Computed values

Task: estimate the PBE result for GeSi2N4 in No. 9 (-3% (001) biaxial strain).
Answer: cell parameter a 6.380 Å, unit-cell edge length b 9.111 Å, unit-cell edge length c 5.731 Å, D_calc 4.426 g/cm^3, average nearest-neighbor distance 1.739 Å and shortest Ge nearest-neighbour distance 1.809 Å

In the lab, unstrained FeCl3 (hexagonal, R-3) shows a density of 2.9 g/cm³ (298 K). In the lab, unstrained FeCl3 (α-TiCl3 type, R-3) shows a = 6.05, c = 17.38 Å (X-ray diffraction).
Task: estimate the rVV10 result for molysite (FeCl3) in R-3 (+3% uniaxial strain along [11-20]) (remark: not the ground state).
Answer: cell parameter a 6.111 Å, unit-cell edge length c 17.14 Å, D_calc 2.859 g/cm^3, average nearest-neighbor distance 2.400 Å, shortest Cl nearest-neighbour distance 2.392 Å and longest center-to-vertex distance in the Cl coordination polyhedron 2.448 Å

Task: estimate the PBEsol result for ordered Mg0.5Cd0.5SnO3 in No. 146 (at a pressure of 2.5 GPa).
Answer: cell parameter a 5.377 Å, unit-cell edge length c 14.29 Å, D_calc 6.545 g/cm^3, average nearest-neighbor distance 2.062 Å, shortest O nearest-neighbour distance 2.040 Å and longest center-to-vertex distance in the O coordination polyhedron 2.190 Å

Q: What does PBE give for the molybdenum iridium oxide Mo3IrO8 in No. 148?
A: The cell parameter a is 7.055 Å, the unit-cell edge length c is 8.639 Å, the D_calc is 8.136 g/cm^3, the average nearest-neighbor distance is 2.034 Å, the shortest Mo nearest-neighbour distance is 2.031 Å and the longest center-to-vertex distance in the Mo coordination polyhedron is 2.040 Å.

Task: estimate the LDA result for GaAlSb2 in Cm (-0.8% uniaxial strain along [001]).
Answer: cell parameter a 16.03 Å, unit-cell edge length b 4.308 Å, unit-cell edge length c 10.18 Å, D_calc 5.010 g/cm^3, average nearest-neighbor distance 2.626 Å and shortest Ga nearest-neighbour distance 2.616 Å

Task: estimate the PBE result for TmLa intermetallic in No. 187.
Answer: cell parameter a 3.731 Å, unit-cell edge length c 5.975 Å, D_calc 7.095 g/cm^3 and average nearest-neighbor distance 3.683 Å

As measured, WS2 (P63/mmc) has a = 3.154, c = 12.362 Å (tungstenite) and a density of 7.5 g/cm³ (tungstenite, hexagonal, 283 K).
Q: What does PBE+D3(BJ) give for WS2 (tungsten disulfide) in No. 194?
A: The cell parameter a is 3.154 Å, the unit-cell edge length c is 12.14 Å, the D_calc is 7.873 g/cm^3, the average nearest-neighbor distance is 2.407 Å, the shortest W nearest-neighbour distance is 2.407 Å and the longest center-to-vertex distance in the W coordination polyhedron is 2.407 Å.

Measurements on unstrained BN (h-BN, P63/mmc) find a density of 2.27 g/cm³. Measurements on unstrained BN (hexagonal, P63/mmc) find a = 2.5, c = 6.7 Å.
Task: estimate the rev-vdW-DF2 result for h-BN in P63/mmc (+0.75% biaxial strain in the (0001) plane).
Answer: cell parameter a 2.529 Å, unit-cell edge length c 6.556 Å, D_calc 2.270 g/cm^3, average nearest-neighbor distance 1.460 Å, shortest B nearest-neighbour distance 1.460 Å and longest center-to-vertex distance in the B coordination polyhedron 1.460 Å